optB86b-vdW on r²SCAN geometries run on dinickel silicide (Ni2Si) (space group #62), Ta interstitial migration, lattice parameters b < a < c (remark: not checked against measurements; the whole cell distorts, so it may depend on the cell's size) finished: energy barrier for migration parallel to [010] = 1.65 eV, 3D migration barrier = 2.24 eV, transition-state solution energy of Ta, highest saddle, vs. elemental bulk Ta = 5.23 eV
DFT-r2SCAN run on wurtzite beryllia, Ge interstitial, ground-state configuration along the migration path (remark: a rival form or path lies close; not checked against measurements) finished: P_min (q = 0), lowest principal value of the elastic dipole tensor Pij (P > 0 for expansion) = 28.3 eV, intermediate principal elastic dipole component, charge 0 (sign convention: positive = expansive) = 37.3 eV, P1 in the 0 charge state (elastic dipole principal values ordered P1 ≥ P2 ≥ P3, positive for dilatation of the crystal) = 41.6 eV
ωB97M-V//ωB97X-D3(BJ) run on gas-phase dissociation NbPhCl4⁻ → NbPhCl3 + Cl⁻ (remark: not checked against measurements) finished: dissociation energy at 0 K = 2.46 eV
DFT-r2SCAN run on amorphous oxide with a metal composition of In:Ga:Zn = 2:3:1, 13 O atoms (those within 4 Å of the defect) at an O vacancy (charge +2; the missing O was bonded to 1 In and 2 Ga; nearest metals Ga at 1.9 Å, In at 2.0 Å, Ga at 2.2 Å, In at 2.9 Å and Ga at 3.6 Å) (remark: not checked against measurements; a learned potential made the glass; includes a lasting rearrangement of the glass; without the cell's charged background, about 0.2 eV higher per unit of positive charge) finished: average O 1s XPS binding-energy shift (initial-state approximation, referenced to the same atoms without the defect) = 0.27 eV
ωB97X-D3(BJ) run on initial complex of MoF5 with AlH(CH3)2 on the gas-phase ligand-exchange pathway to MoHF4 + Al(CH3)2F, multiplicity = 2 finished: entropy difference ΔS vs. free reactants (298 K, 1 bar) = -186.2 J/(mol K), Mo···C separation in the additional bonding contact between the reactants = 2.15 Å, MBO(Mo–C) for the additional bond between reactants 1 and 2 = 1.03, Hirshfeld charge of the first reactant fragment = -0.21 e, sum of atomic spin populations over the first reactant = 1.00
r²SCAN+rVV10 run on low-cristobalite SiO2(101) carrying 4.9 single silanol (≡Si–OH) sites per nm², etch step (*CH2)2(*O)SiF + CH3F(g) → (*CH2)2SiF2 + *OCH3 (CH3F breaking the Si-O back bond; CH2 in place of two of the site's O neighbours), simulation cell of 1.63 nm² (remark: not checked against measurements) finished: energy of the product state with respect to the non-interacting reactants = 0.47 eV
ωB97M-V//ωB97X-D3(BJ) run on the gas-phase abstraction SiH2I2 + F → SiHI2 + HF finished: ΔH_rxn at 298 K = -193.8 kJ mol⁻¹, ΔG of reaction at 100 °C and 1 bar = -202.9 kJ mol⁻¹, ΔG of reaction at 200 °C and 1 bar = -205.3 kJ mol⁻¹, ΔG of reaction at 300 °C and 1 bar = -207.6 kJ mol⁻¹, ΔG of reaction at 400 °C and 1 bar = -209.8 kJ mol⁻¹
DFT-r2SCAN run on amorphous oxide with a metal composition of In:Ga:Zn = 1:3:2, hydroxyl's O at interstitial H (charge +1) (remark: such values missed their lab check; a learned potential made the glass; some sites include a lasting rearrangement of the glass) finished: ¹⁷O NMR quadrupolar coupling magnitude abs(C_Q), averaged over 35 sites = 5.76 MHz, 35-site minimum of the magnitude of C_Q = eQV_zz/h for O-17 = 2.77 MHz, maximum magnitude of the ¹⁷O quadrupolar coupling constant C_Q over 35 sites = 8.57 MHz, 1σ scatter of absolute ¹⁷O C_Q values over 35 sites = 1.25 MHz, mean absolute value of C_Q(O-17) over the 3 sites bonded to 2 Ga = 6.63 MHz, mean absolute ¹⁷O NQCC (C_Q) for the 5 sites with a first coordination shell of 1 Ga and 1 Zn = 6.55 MHz
HSE06 on r²SCAN geometries run on amorphous In-Ga-Zn oxide (In:Ga:Zn = 3:1:1), O atom (bonded to 2 In and 1 Ga; 2.88 Å from the defect) at an O vacancy holding one H (charge +1; as H on metal; the missing O was bonded to 3 In; nearest metals In at 2.0 Å, In at 2.1 Å, In at 2.3 Å, Zn at 2.8 Å and Ga at 3.3 Å) (remark: such values missed their lab check; a learned potential made the glass; includes a lasting rearrangement of the glass) finished: ¹⁷O quadrupolar coupling constant C_Q = 4.20 MHz
DFT-r2SCAN run on amorphous GaZnO_x (Ga/Zn = 5/1), O atom (bonded to 2 Ga; 3.73 Å from the defect) at interstitial H (charge +1; as a hydroxyl; nearest metals Ga at 2.3 Å, Zn at 2.4 Å, Zn at 2.8 Å, Ga at 3.0 Å and Ga at 3.3 Å) (remark: such values missed their lab check; a learned potential made the glass) finished: ¹⁷O quadrupolar coupling constant C_Q = 4.47 MHz, η (EFG) = 0.58
ωB97M-V//ωB97X-D3(BJ) run on gas-phase dissociative ionization e⁻ + Hf(vinyl)(NMe2)3 → Hf(vinyl)(NMe2)2 + NMe2⁺ (rearranged) + 2 e⁻ (remark: not checked against measurements) finished: thermodynamic threshold (T = 0 K) = 9.96 eV
ωB97M-V//ωB97X-D3(BJ) run on insertion channel of the gas-phase SiF2 + SiH2I2 reaction leading to SiHF2SiHI2 finished: κ_Eckart (highest TS, 100 °C) = 1.1, κ_Eckart (highest TS, 200 °C) = 1.1, κ_Eckart (highest TS, 300 °C) = 1.1, κ_Eckart (highest TS, 400 °C) = 1
HSE06 ΔSCF on r²SCAN+rVV10 geometries run on β-Si3N4 (0001) with surface densities of 6.0 nm⁻² for OH and 6.0 nm⁻² for NH, Ti atom (in C8H25N4Ti; bonded to 4 N, and to O of the surface) of reacted Ti(NMe2)4 (turned into C8H25N4Ti (with H from the slab, on O)), surface coverage 0.67 nm⁻² (remark: not checked against measurements; the surface is metastable, as it has a lower form; other products may be lower; less sure for a transition metal in a compound) finished: core-level Ti 2p3/2 binding-energy shift (relative to Ti bonded to 4 N in gaseous Ti(NMe2)4) = 0.67 eV
DFT-HSE06 run on β-gallium(III) oxide (space group #12), interstitial O paired with a Ge atom occupying a Ga lattice site, charge 0, spin 1/2, on the Ga site with 4 O at a mean 1.84 Å, about C1 symmetry, nucleus: O with 1 Ge at 1.88 Å, 1 Ga at 1.99 Å and 1 O at 2.00 Å, part of the defect and with the most spin (remark: this charge is never the stable one) finished: oxygen-17 hyperfine interaction tensor eigenvalue closest to zero = -11.8 MHz, ¹⁷O principal hyperfine coupling constant (middle by magnitude) = -13.4 MHz, ¹⁷O principal hyperfine coupling constant (largest in magnitude) = -310 MHz, core contribution to the ¹⁷O Fermi contact term = 84.5 MHz
r²SCAN + transition-state theory run on H_i defect in amorphous In-Hf-Zn oxide, cation ratio In:Hf:Zn = 3:1:2, mean over samples (remark: a learned potential made the glass; the activation energy is too high, to judge by measurements on In-Ga-Zn oxides) finished: Ea of defect diffusion in charge state +1, 100–400 °C = 1.25 eV
DFT-HSE06 run on baddeleyite (zirconium dioxide), Tc atom occupying a Zr lattice site, charge 0, spin 3/2, about C1 symmetry, nucleus: O with 1 Tc at 2.12 Å and 3 Zr at 2.16 to 2.29 Å, 2.12 Å from the atom with the most spin finished: isotropic part of the ¹⁷O hyperfine tensor = -3.31 MHz, A_dip(¹⁷O) (A∥ = A_iso + 2A_dip) = 1.88 MHz, eQV_zz/h at the ¹⁷O nucleus = -1.93 MHz, quadrupole asymmetry parameter = 0.23, spin-up minus spin-down electron count in the atom's Voronoi cell = 0.060 electrons, local s-channel spin population (PAW-sphere projection) = 0.001 electrons
collision-limit rate theory on PW6B95-D3(BJ)//ωB97X-D3(BJ) run on gas-phase reaction Hf(NH2)3Cl + NH3 → Hf(NH2)4 + HCl (remark: the same calculation in ωB97M-V missed its lab check on rates; no saddle was found, and the real rate may be far lower) finished: common logarithm of an upper bound on the second-order rate coefficient in cm³ molecule⁻¹ s⁻¹ at 100 °C in the infinite-pressure limit = -25.0, common logarithm of an upper bound on the second-order rate coefficient in cm³ molecule⁻¹ s⁻¹ at 200 °C in the infinite-pressure limit = -21.6, common logarithm of an upper bound on the second-order rate coefficient in cm³ molecule⁻¹ s⁻¹ at 300 °C in the infinite-pressure limit = -19.3, common logarithm of an upper bound on the second-order rate coefficient in cm³ molecule⁻¹ s⁻¹ at 400 °C in the infinite-pressure limit = -17.7
DFT-r2SCAN run on interstitial Mg in amorphous W64B20N16, optimized from starting points in the largest free-volume pockets, avg. over sites (remark: this method missed its lab check; a learned potential made the glass; a lower path may be missing; the glass settled further at some sites; single hops understate the barrier to diffusion) finished: single-hop diffusion barrier, easiest hop = 2.29 eV, E_sol at the saddle point of the easiest hop, referenced to bulk Mg = 2.99 eV
rev-vdW-DF2//r²SCAN+rVV10 run on otherwise unpassivated GaSb(110) surface, reaction Cl* → Cl(g) (desorption of a radical) at a surface Ga atom, next to an unterminated Sb atom, 1.58 nm² supercell (remark: not checked against measurements) finished: ΔE_des = 3.00 eV
DFT-HSE06 run on monoclinic HfO2 (space group P21/c), Nb on Hf's site next to Sr on Hf's site, charge 0, spin 1/2, about C1 symmetry, nucleus: Nb with 7 O at 1.83 to 2.27 Å, part of the defect, 3.87 Å from the atom with the most spin (remark: this charge is never the stable one) finished: spin-up minus spin-down electron count in the atom's Voronoi cell = 0.000 electrons
transition-state theory on rev-vdW-DF2//r²SCAN+rVV10 run on clean Ge(111)-2×2 adatom surface, reaction Sb(CH3)3(g) → Sb(CH3)2* + CH3* (dissociative adsorption; Sb(CH3)2 goes to the Ge adatom and CH3 to the Ge rest atom) at an adatom and the nearest rest atom (bare Ge and bare Ge), A = 1.66 nm² per surface cell (remark: r2SCAN+rVV10 missed its lab check on barriers; a higher saddle may lie on the way; a spin crossing wasn't calculated; its electronic state is in doubt) finished: common logarithm of the rate constant in s⁻¹ for the adsorbed reactant to cross the barrier at 300 °C = 2.1, common logarithm of the rate constant in s⁻¹ for the adsorbed reactant to cross the barrier at 400 °C = 3.7, common logarithm of the rate constant in s⁻¹ for the adsorbed reactant to cross the barrier at 500 °C = 4.9
a mean-field microkinetic model on optB88-vdW//rev-vdW-DF2 (worse than guessing on published processes) run on thermally activated ALD of MoSi2 on the silicon-terminated (10-11) plane of its hexagonal form, dosing Mo(PF3)6 and then SiH4, doses: 10 Pa for 2 s then 100 Pa for 10 s, with 5 s purges (remark: this model missed its lab check; no growth of MoSi2; that may be false, as this functional puts deposition too far uphill) finished: net GPC (Mo, 100 °C) = 0.00 atoms/nm², net GPC (Si, 100 °C) = 0.00 atoms/nm², net GPC (Mo, 200 °C) = 0.00 atoms/nm², net GPC (Si, 200 °C) = 0.00 atoms/nm², net GPC (Mo, 300 °C) = 0.00 atoms/nm², net GPC (Si, 300 °C) = 0.00 atoms/nm²
HSE06-D3//r²SCAN+rVV10 run on CoCp2 adsorbed on hydroxylated wurtzite ZnO(0001), with 5.6 bridging OH per nm², coverage 0.92 per nm², reacted: split into CoC5H5 (on O) and C5H5 (on Zn), 5 Co-C bonds opened (remark: not checked against measurements; the slab has an unscreened polarization field; other products may be lower) finished: ΔE_ads, reactive, from the gas phase (exothermic < 0) = -1.97 eV
PW6B95-D3(BJ)//ωB97X-D3(BJ) run on gas-phase formation of SiHCl2CH3 and Ga(CH3)2Cl from SiHCl3 and Ga(CH3)3 via ligand exchange (remark: not checked against measurements) finished: enthalpy barrier at 298 K with respect to the free reactants on the singlet potential energy surface = 84.2 kJ mol⁻¹
LAK on r²SCAN geometries run on amorphous InGaO_x (In/Ga = 1/5), Ga atom (bonded to 4 O at 1.81 to 1.91 Å), pristine, quenched model 6 (remark: such values missed their lab check; a learned potential made the glass) finished: gallium-71 quadrupolar coupling C_Q = 26.8 MHz
rev-vdW-DF2 run on Te_S in free-standing monolayer Janus 2H-MoSSe (remark: not checked against measurements) finished: ΔHf for q = 0 with solid Te and α-S as reservoirs = 0.98 eV
HSE06 ΔSCF on r²SCAN geometries run on amorphous In-Ga oxide (In:Ga = 1:1), metal with a share of the trapped electrons at an O vacancy holding one H (charge -1; with two electrons trapped on metals) (remark: not checked against measurements; a learned potential made the glass; without the cell's charged background, about 0.2 eV higher per unit of positive charge; some sites may ionize in a larger cell; some sites aren't minima in HSE06; some sites include a lasting rearrangement of the glass; most sites are probably less stable than at charge +1) finished: average Ga 2p binding energy shift for 24 sites occupied by Ga, with respect to the Ga average in the defect-free film = -0.57 eV, minimum Ga 2p core-level binding-energy shift over 24 Ga sites (relative to the Ga mean in the defect-free film) = -1.33 eV, shift in Ga 2p core-electron binding energy (ΔCEBE) from the Ga average of the film without defects, maximum of 24 gallium sites = 0.20 eV, mean Ga 2p core-level binding-energy shift over the 15 sites bonded to 3 O (relative to the Ga mean in the defect-free film) = -0.51 eV, mean Ga 2p core-level binding-energy shift over the 6 sites bonded to 4 O (relative to the Ga mean in the defect-free film) = -0.78 eV, average In 3d binding energy shift for 36 sites occupied by In, with respect to the In average in the defect-free film = -0.51 eV
r²SCAN+rVV10 run on bare α-Al2O3(0001), band of the torsion of CH3 bonded to Si (mixed with the motion of the slab's own bonds; the higher in wavenumber of 2 such; one mode per cell) at the reacting site after the step SiMe3Cl → SiMe3* + Cl*, 1.4 nm² cell (remark: not checked against measurements; other bonds also changed, which the equation doesn't show; the product may have lower forms; less sure, as it couples to atoms that were held) finished: IR intensity per cell from the dynamic dipole normal to the surface = 16 km/mol
DFT-HSE06 run on cubic Y2O3 (space group Ia-3), Ca on Y's site next to Ge on Y's site, charge +2, spin 1, on the Y site with 6 O at a mean 2.28 Å and the Y site with 6 O at a mean 2.28 Å, about C1 symmetry, nucleus: O with 4 Y at 2.21 to 2.37 Å, 6.49 Å from the atom with the most spin finished: oxygen-17 hyperfine interaction tensor eigenvalue closest to zero = -0.68 MHz, ¹⁷O principal hyperfine coupling constant (middle by magnitude) = -0.77 MHz, ¹⁷O principal hyperfine coupling constant (largest in magnitude) = -23.1 MHz, core contribution to the ¹⁷O Fermi contact term = 6.34 MHz
RPBE run on PtAl2 (space group Fm-3m), fluorite-type structure, under a constant hydrostatic pressure of 4 GPa, in shear on (001) along [110], other stresses relaxed, stress and strain counted from the hydrostatic state finished: shear component of the Cauchy stress at an imposed shear strain of 1.4% = 0.63 GPa, shear component of the Cauchy stress at an imposed shear strain of 3.5% = 1.48 GPa, shear component of the Cauchy stress at an imposed shear strain of 7% = 3.00 GPa
LAK on r²SCAN geometries run on SiGe (F-43m) with O on 6.25% of the Si sites (1.5×10²¹ cm⁻³), ordered alloy, periodic array of neutral dopants, at the undoped r2SCAN lattice, site symmetry mm2, no spin-orbit coupling (remark: not checked against measurements; the host is distorted throughout the cell; another form is close in energy, and other methods may prefer it; one dopant per cell can't show mixed charge states) finished: free-carrier-to-dopant ratio n_free/N_dop (carriers in host bands) = 0.00
harmonic transition-state theory on r²SCAN+rVV10//rev-vdW-DF2 run on reaction Al(CH3)3* → Al(CH3)2* + CH3* on Al-terminated θ-CuAl2(001) precovered with 3.8 (Cp) per nm², in-plane cell area 1.83 nm² (remark: the same calculation in rev-vdW-DF2 missed its lab check on clean surfaces' barriers; the surface itself rearranges; an adsorbed state may be short-lived; the barrier may be far too high, as the path may not begin at the reactant's lowest pose; the layer rearranges into a higher form than its reference, and a lower one may exist; the search may have missed a lower arrangement of the layer) finished: log10 of the reverse rate coefficient in s⁻¹ per surface site at 300 °C, for unit coverages of the reacting species = 10.0